## beta-Si₃N₄ in #176, nearest-neighbor Mg_Si–Si_N pair, N site type: 3 × Si at mean 1.74 Å, spin polarization 0 μB at q = -1 and 1 μB at q = -2, metastable minimum used for q = -1
HSE results
remark: such energies were too low in their lab check
vertical emission energy if radiative (electron capture at charge -1): 0.36 eV
vertical photoionization energy (electron release from charge -2): 2.98 eV
vertical emission energy if radiative (hole capture at charge -2): 2.78 eV
vertical photoionization energy (hole release from charge -1): 5.41 eV

## CH₂CHCH₂* → CH₂CHCH* + H* on the Al-terminated Ni₂Al₃(10-11) surface
optB88-vdW//rev-vdW-DF2 results
remark: the same calculation in rev-vdW-DF2 missed its lab check
activation barrier from the adsorbed reactant: 1.33 eV

## amorphous SiO2 with 4.1 OH per nm², reaction O-H* + SiH3(NiPr2) → O-SiH2(NiPr2)* + H2 (first ligand exchange), 1.45 nm² cell
r2SCAN+rVV10 results
remark: this method missed its lab check on barriers; one patch of a glass that a learned potential made
activation barrier (from the adsorbed state): 1.65 eV

## the gas-phase protolysis InCl3 + HBr → InBrCl2 + HCl
ωB97X-D3(BJ) results
activation entropy at 298 K and 1 bar (from separated reactants, singlet path): -139.0 J/(mol K)
zero-point contribution to the activation enthalpy (from separated reactants, singlet path): -2.3 kJ/mol

## gas-phase reaction MoH2Cp2 + Si(NH2)4 → MoH(NHSi(NH2)3)Cp2 + H2, second reactant: a molecular model of an amino group; surface modeled: silicon nitride
transition-state theory with Eckart tunneling on ωB97M-V//ωB97X-D3(BJ) results
remark: not checked against measurements
log10 of the rate constant in cm³ molecule⁻¹ s⁻¹ (100 °C, high-pressure limit): -55.0
log10 of the rate constant in cm³ molecule⁻¹ s⁻¹ (200 °C, high-pressure limit): -46.5
log10 of the rate constant in cm³ molecule⁻¹ s⁻¹ (300 °C, high-pressure limit): -41.0
log10 of the rate constant in cm³ molecule⁻¹ s⁻¹ (400 °C, high-pressure limit): -37.1

## a Si dangling bond (backed by two O and one Si) near the interface of SiO2 on Si(110), 1.4 Å into the amorphous SiO2 from interface 1, total charge 0, reaction: Si• + NH3 → Si-NH2 + H
RPBE + transition-state theory with a kT/h prefactor results
remark: one path at one site in one model; the bonds that change differ from those named; the released atom ends up bonded, not free; only one step of a longer route, starting from an intermediate; not checked against measurements
log10 of the zero-point-corrected reverse rate per second (at 125 °C): 8.0
log10 of the zero-point-corrected reverse rate per second (at 400 °C): 10.2

## clean θ-TaN(0001) (Ta-terminated), ordered monolayer of the thiol C6H6S (R-SH → RS* + ½ H2, R = phenyl), areal density 3.36 nm⁻², 1-molecule supercell
r2SCAN+rVV10 on rev-vdW-DF2 geometries results
remark: not checked against measurements
work function of the uncoated surface: 5.24 eV

## wurtzite BeO in #186, Hᵢ, total spin moment of 1 μB in the 0 charge state and 0 μB in the -1 charge state
r2SCAN + one-dimensional multiphonon theory with HSE06 coupling results
remark: one charge is never the lowest (negative U); other routes probably dominate; such values missed their lab check badly, and real capture can be far faster
direct multiphonon capture cross-section at 300 K (hole capture at charge -1): 1.2e-16 cm²

## cubic Ir in #225, Cu-O pair (Cu on Ir's site and O off-centre on a vacant Ir site), separated by 4.85 Å, their lattice sites by 4.72 Å, no host atom adjacent to both, 3 Ir around O, 108-site supercell
r²SCAN results
remark: this method missed its lab check on indium's pairs in Cu and Ag; may include binding to the vacancy beside O
binding energy (positive if they attract): 0.034 eV

## hexagonal AlN (P63mc) with C substituting for 6.25% of the Al atoms (3.0×10²¹ cm⁻³), neutral dopants in periodic images, cell of undoped host at r2SCAN, Cs, no SOC
r²SCAN results
remark: not checked against measurements
computed mean energy of the lowest majority-spin impurity band in the gap (above the valence band edge): 0.52 eV
computed bottom of the lowest majority-spin impurity band in the gap (above the valence band edge): 0.17 eV
computed top of the lowest majority-spin impurity band in the gap (above the valence band edge): 0.71 eV
filling of the lowest majority-spin impurity band in the gap: 100 %
share on C of the lowest majority-spin impurity band in the gap: 2 %
share on C's neighbors of the lowest majority-spin impurity band in the gap: 65 %

## hexagonal GaN (P63mc) with Bi substituting for 2.78% of the N atoms (1.2×10²¹ cm⁻³), neutral dopants arranged periodically, cell fixed to the undoped r2SCAN cell
r²SCAN results
remark: not checked against measurements
mean linear lattice strain if the cell were freed: 1.084 %
lattice strain along c if the cell were freed: 1.116 %
lattice strain perpendicular to c if the cell were freed: 1.069 %
linear lattice strain per dopant density: 8.88 Å³
computed change in the band gap from the dopants' lattice strain alone: -0.220 eV

## In-Zn-O in the amorphous phase (In:Zn at. ratio 5:1), Zn atom (bonded to 4 O; 2.70 Å from the defect) at an O vacancy holding one H (charge +1; as H on metal; the missing O was bonded to 2 In and 2 Zn; nearest metals Zn at 1.9 Å, In at 2.2 Å, In at 2.3 Å, Zn at 2.7 Å and In at 3.8 Å)
r²SCAN results
remark: not checked against measurements; a learned potential made the glass; without the cell's charged background, about 0.2 eV higher per unit of positive charge; with the core hole its sign may differ
initial-state Zn 1s binding-energy shift (relative to its element's mean in the defect-free film): 0.39 eV
initial-state Zn 1s binding-energy shift (relative to the same atom without the defect): 0.52 eV

## aqueous oxidation of the Si-Si bond of SiH(NH2)2-SiH3 (a cluster model of silicon-rich nitride) by HO2⁻, microsolvated by 3 additional H2O, c(etchant) = 1 mol/L, oxidation in multiple steps
LC-ωPBE-D3(BJ)/SMD//B3LYP-D4 results
remark: this method missed its lab check
Gibbs energy of the reactant complex relative to the separated reactants (25 °C): 17.4 kJ/mol
Gibbs energy of the first transition state relative to the separated reactants (Si-O forms, 25 °C): 31.6 kJ/mol
Gibbs energy of the intermediate relative to the separated reactants (adduct, 25 °C): 10.9 kJ/mol
Gibbs energy of the second transition state relative to the separated reactants (Si-O forms, Si-Si breaks and O-O breaks, 25 °C): 55.9 kJ/mol
Gibbs energy of the product complex relative to the separated reactants (25 °C): -542.1 kJ/mol

## interstitial H in amorphous In-Sn-Zn-O with an In:Sn:Zn atomic ratio of 1:1:1
DD-PBE0 results
remark: a learned potential made the glass; not checked against measurements
standard deviation over sites of the transition level (+1/-1, counting only the hydride at -1): 0.25 eV

## Al7BN8 in Cm, Nb on Al's site, an ordered alloy, on the 4b site with 4 N neighbours at a mean 1.90 Å
DD-RSH-CAM results
distance from the Nb atom to its nearest neighbour, N (charge +2): 1.84 Å
displacement of the Nb atom from the lattice site (charge +2): 0.12 Å
distance from the Nb atom to its nearest neighbour, N (charge +1): 1.97 Å
displacement of the Nb atom from the lattice site (charge +1): 0.13 Å
distance from the Nb atom to its nearest neighbour, N (charge 0): 2.00 Å
displacement of the Nb atom from the lattice site (charge 0): 0.22 Å

## reaction Pt(MeCp)(CH3)3* → Pt(MeCp)(CH3)2* + CH3* on Pt(111)
RPBE//rev-vdW-DF2 results
remark: only an estimate, as no saddle converged
energy of the transition state relative to the gas-phase reactant: 0.58 eV

## CH2CHCC adsorbed on Rh(100)
optB88-vdW//rev-vdW-DF2 results
remark: the same calculation in rev-vdW-DF2 missed its lab check
formation energy (against CH4(g) and H2(g)): 3.56 eV

## Σ51 (117)[1-10] symmetric tilt grain boundary in fcc Cu, mode I loading normal to the GB, 0 K, lateral lattice clamped, bicrystal with 48 sites, narrowest span 2.5 Å, interboundary distance 12 Å, 450 eV cutoff
RPBE results
remark: not checked against measurements; usually a few % past an instability
ideal tensile strength (the highest normal stress): 13.1 GPa

## one extra Y atom in amorphous SiC:H containing 42% H, defect charge +3, EF at mid-gap, mean over cells (lowest-energy site in each)
HSE06 on r2SCAN geometries results
remark: not checked against measurements; the glass is a bond-switching model; the glass settled further in some cells
solution energy (against a free Y atom): -0.06 eV

## In-Ga-O in the amorphous phase (In:Ga at. ratio 3:1), O atom (bonded to 4 In; 2.67 Å from the defect) (the lower in shift of 2 such) at an O vacancy holding two H (charge 0; as two H on metals; the missing O was bonded to 3 In and 1 Ga; nearest metals In at 2.1 Å, Ga at 2.2 Å, In at 2.3 Å, In at 2.4 Å and In at 3.3 Å)
r²SCAN results
remark: not checked against measurements; a learned potential made the glass; with the core hole its sign may differ
initial-state O 1s binding-energy shift (relative to its element's mean in the defect-free film): -0.15 eV
initial-state O 1s binding-energy shift (relative to the same atom without the defect): 0.15 eV

## Pbcn Hf₀.₅Zr₀.₅O₂ (111) slab in vacuum (5 cation layers), Miller indices referred to a 4.9 × 5.7 × 5.2 Å cell, alternating Hf and Zr planes, 2 O replaced by NH per 48 Å² cell on each surface
r2SCAN+rVV10 results
remark: not checked against measurements; it may have no barrier to the lower form; only metastable
surface stress along the cell's 7.18 Å edge (positive if tensile): 1.40 N/m
surface stress perpendicular to the cell's 7.18 Å edge (positive if tensile): 1.57 N/m
magnitude of the shear surface stress along the cell's 7.18 Å edge: 0.21 N/m

## solid C2F6Te2 (SMILES FC(F)(F)[Te][Te]C(F)(F)F), P21/c molecular crystal with 4 formula units in the primitive unit cell
r2SCAN-D4//rev-vdW-DF2 results
remark: the same calculation in rev-vdW-DF2 missed its lab check on differences between like compounds; melting and decomposition are ignored
log10 of the vapor pressure in Pa (-75 °C): -0.5
log10 of the vapor pressure in Pa (-25 °C): 2.8
log10 of the vapor pressure in Pa (25 °C): 5.0
sublimation temperature at a vapor pressure of 1 Torr: 236 K

## substitutional Si on the C site near the Al₂O₃/4H-SiC(0001) interface, C-face (000-1) 4H-SiC/Al₂O₃ interface 2, 0.5 Å into the 4H-SiC, 1O+3Si coordination
HISS results
remark: one site in one model; not converged with the cell's size; the same calculation in HSE06 missed its lab check
effective correlation energy U (charge +1): 0.34 eV

## gaseous Cu(acac)(py), name: (acetylacetonato)(pyridine)copper
ωB97M-V without VV10//ωB97X-D3(BJ) results
dipole moment: 5.21 D